Crystal; Symmetry; Functional; Remark; ΔE_mix vs. F-43m GaN and F-43m FeN [meV per atom]
tetragonal GaFeN2 (gallium iron nitride); P-4m2; vdW-DF3-opt2; doubtful: the cell and its end members may not have kept one structure; 327.2